Calculated properties

Calculations on InMe3 adsorbed on Si(100)-(2×1), with one H on each dimer atom (adsorbed as the whole molecule, 0.85 per square nanometre) with r2SCAN+rVV10 (remark: not checked against measurements; at best metastable, as a reacted form is lower in r2SCAN+rVV10) yield an adsorption energy (negative if bound) of -0.50 eV.
Calculations on adsorbed PCl₃ on the clean (001) surface of C54-TiSi₂ (adsorbed as the whole molecule, 0.64 per square nanometre) with rev-vdW-DF2 (remark: not checked against measurements; the thin slab distorts; the surface is metastable, as it has a lower form; at best metastable, as a reacted form is lower in r2SCAN+rVV10) yield an adsorption energy (negative if bound) of -1.31 eV.
With optB88-vdW//rev-vdW-DF2, we obtain for Al(CH3CH(CH2)CH3)2(N(CH3)2) adsorbed on Al-terminated Al3Ti(110) (remark: the same calculation in rev-vdW-DF2 missed its lab check) an adsorption energy (negative if bound) of -1.96 eV and a formation energy (against Al(s), CH4(g), NH3(g) and H2(g)) of 4.50 eV.
Calculations on Si2H6 adsorbed on bare β-Ga2O3(010) (coverage 0.73 per nm², intact) with HSE06-D3//r2SCAN+rVV10 (remark: not checked against measurements; the surface is metastable, as it has a lower form; at best metastable, as a reacted form is lower in r2SCAN+rVV10) yield an adsorption energy (negative if bound) of -1.14 eV.
With r2SCAN+rVV10, we obtain for HF-adsorbed fluorinated α-Al₂O₃(0001) slab with 5.1 terminal and 5.1 bridging F per nm² (adsorbed as the whole molecule, 0.73 per square nanometre) (remark: not checked against measurements; a bond of the surface opens) an adsorption energy (negative if bound) of -0.90 eV.
Calculations on OH adsorbed on dried amorphous SiO2, with strained, exposed Si and 1.4 free OH per nm² (adsorbed as the whole molecule, 0.69 per square nanometre) with ωB97M-V//r2SCAN+rVV10 (remark: the same calculation in r2SCAN+rVV10 missed its lab check; one small patch, and a learned potential made the glass; the surface is metastable, as it has a lower form) yield an adsorption energy (negative if bound) of -1.51 eV.
Calculations on HI adsorbed on the Al-terminated θ-CuAl₂(001) surface with r2SCAN+rVV10//rev-vdW-DF2 (remark: the same calculation in rev-vdW-DF2 missed its lab check; some starts fell apart, so it may be short-lived) yield an adsorption energy (negative if bound) of -0.31 eV.
With RPBE-D3//r2SCAN+rVV10, we obtain for EtSH adsorbed on diamond(100)-(2×1), with one H on each dimer atom (adsorbed as the whole molecule, 0.99 per square nanometre) (remark: not checked against measurements) an adsorption energy (negative if bound) of -0.32 eV.